At the PBE level, orthorhombic AuFeOTe [Cmme, #67] ((001)-plane biaxial strain: -0.75%) shows a longest Te bond length in the first coordination shell of 2.884 Å and a strain perpendicular to the (001) plane of 0.323 %. According to PBE, monoclinic Cr₃Te₄ ((010)-plane biaxial strain: -1%) has a longest Te bond length in the first coordination shell of 2.845 Å and a strain perpendicular to the (010) plane of 0.790 %. According to rev-vdW-DF2, monoclinic GeSb₂SeTe₃ [Cm, #8] ((010)-plane biaxial strain: -3%) has a longest Te bond length in the first coordination shell of 3.207 Å and a strain perpendicular to the (010) plane of 1.921 %. At the PBE+D3(BJ) level, monoclinic VPtTe₄ [P2/m, #10] ((001)-plane biaxial strain: -2%) shows a longest Te bond length in the first coordination shell of 2.743 Å and a strain perpendicular to the (001) plane of 2.209 %. At the PBEsol level, monoclinic Ge₂Bi₂Te₅ [Cm, #8] ((010)-plane biaxial strain: -1%) shows a longest Te bond length in the first coordination shell of 3.199 Å and a strain perpendicular to the (010) plane of 0.085 %. At the r²SCAN+D3(BJ) level, monoclinic BiNbTe₄ [P2₁/m, #11] (under 1 GPa) shows a longest Te bond length in the first coordination shell of 3.707 Å and a (V − V0)/V0 of -2.848 %. At the PBE+D3(BJ) level, trigonal SnSeTe [P3m1, #156] ((0001)-plane biaxial strain: -2%) (remark: doubtful) shows a longest Te bond length in the first coordination shell of 3.331 Å and a strain perpendicular to the (0001) plane of 4.730 %. According to PBE+D3(BJ), monoclinic NbW₃Se₅Te₃ [Cm, #8] ((100)-plane biaxial strain: +1%) has a longest Te bond length in the first coordination shell of 2.726 Å and a strain perpendicular to the (100) plane of -0.552 %. According to PBE, In2Ga2SeTe3 [Fmm2] (+1.5% uniaxial strain along [010]) has a longest Te bond length in the first coordination shell of 2.685 Å and a mean lateral strain ε_lat of -0.297 %. According to PBE, orthorhombic ordered In₀.₅Ga₀.₅Te [I222, #23] ((001)-plane biaxial strain: +0.8%) has a longest Te bond length in the first coordination shell of 2.855 Å and a strain perpendicular to the (001) plane of -0.689 %. According to PBEsol, Ge3Sb2Se3Te3 [C2/m] (+2.4% biaxial strain in the (001) plane) has a longest Te bond length in the first coordination shell of 3.046 Å and a strain perpendicular to the (001) plane of -1.637 %. According to PBE+D3(BJ), orthorhombic Sb₂Te₃ [Pnma, #62] (under uniaxial strain of -1.2% in the [001] direction) has a longest Te bond length in the first coordination shell of 3.255 Å and a mean lateral strain ε_lat of 0.507 %. At the r2SCAN level, monoclinic ordered Sn₀.₂Ge₀.₈Te [Cm, #8] ((001)-plane biaxial strain: +2.4%) shows a longest Te bond length in the first coordination shell of 3.424 Å and a strain perpendicular to the (001) plane of -2.794 %. According to PBEsol, InGaSTe [Pmn21] (+3% uniaxial strain along [100]) has a longest Te bond length in the first coordination shell of 2.712 Å and a mean lateral strain ε_lat of -1.177 %. At the PBE+D3(BJ) level, Zr2TiSnTe8 [P2/m] (+2% uniaxial strain along [100]) shows a longest Te bond length in the first coordination shell of 3.047 Å and a mean lateral strain ε_lat of -0.357 %. According to rev-vdW-DF2, orthorhombic ordered VW₀.₅Mo₀.₅Te₄ [Pmm2, #25] ((010)-plane biaxial strain: +0.75%) has a longest Te bond length in the first coordination shell of 2.750 Å and a strain perpendicular to the (010) plane of -0.438 %.